Simulation summary

Formula; Space group; System; Theory; Remark; Result
WPt₅; Cmmm; -; DFT-PBEsol; -; bulk modulus K 293 GPa
MgZnO2; P4/nmm; (100) surface, 9.0 Å film; PBEsol+U; -; IP 5.08 eV
CuAgRhI₆; R3; -; r2SCAN+D3(BJ); -; "DOS near E_F (about ±0.4 eV) 0.770 states/eV per atom; formation energy referenced to the R3̄ phases of Cu₂RhI₆ and Ag₂RhI₆ 1.546 meV per atom"
Ag₂Zn₃Al₂; C2/m; Cd atom occupying an Al lattice site (CdAl), 1 out of 8; DFT-PBEsol; -; substitution energy E_sub 0.15 eV
(101̄0)-oriented Pt₃GeBi₅ surface; P31m; film 22.7 angstroms in thickness; HSE12; -; theoretical band gap 0.00 eV
ScHfZr₆; Amm2; neutral Zr-on-Sc antisite (ZrSc), 32-atom cell, chemical potentials of the pure elements; SevenNet-l3i5 (machine-learned potential); -; formation enthalpy 0.07 eV
Mg₂₅Mn₂Se₂₇; R3m; distant pair; DFT-HSE06; -; "theoretical largest energy gap near the Fermi level 3.266 eV; theoretical highest occupied to lowest unoccupied eigenvalue gap 3.266 eV; total magnetic moment per cell 10 μB; largest local magnetic moment (spin contribution) 4.563 μB; pair association energy (negative favors association) 0.000 eV"
Ca₃AlO; Pm3̄m; Na atom occupying a Ca lattice site (NaCa), 1 out of 24; DFT (LDA); -; DOS near E_F (about ±0.4 eV) 0.573 states/eV per atom
Zr₂TiS₃Se₃; Cm; -; r2SCAN+D3(BJ); -; theoretical band gap 0.40 eV
TiTa3O6; R-3; Cl substituting for O (4-fold site), 1 in 24; r2SCAN+D3(BJ)-ATM; doubtful: it includes the strain energy of another functional's geometry; substitution energy E_sub 3.89 eV
SrCaMgP2; -; (110) film, about 8 Å thick (on the ordered crystal's own axes), with Cd for the outermost Ca; DFT-HSE06; -; theoretical minimum direct band gap 1.577 eV
(110)-oriented HfAu₅Zn₄ surface; P4/mmm; film 8.8 angstroms in thickness; DFT-PBEsol; -; E_vac − E_F 4.65 eV
ordered InP₀.₃₇₅As₀.₆₂₅; P3m1; Hg atom occupying an In lattice site (HgIn) (site 3 of 8), 1 out of 24; DFT-r2SCAN; -; "lattice parameter a 4.248 Å; unit-cell parameter c 28.05 Å; mean distance between the dopant and its 4 nearest neighbours 2.627 Å; atomic volume change ΔΩ/Ω_0 -0.090 %"
Ru₄Co₅; I4/mmm; -; DFT-PBEsol; -; formation enthalpy 0.12 eV/atom
HfTa4C5; I4/m; B substituting for C (next to 2 Hf and 4 Ta), 1 in 15; DFT-r2SCAN; -; DOS near E_F (about ±0.4 eV) 0.282 states/eV per atom
MgRh₃B; C2; Zn atom occupying a Mg lattice site (ZnMg), 1 out of 6; DFT-r2SCAN; -; DOS near E_F (about ±0.4 eV) 0.627 states/eV per atom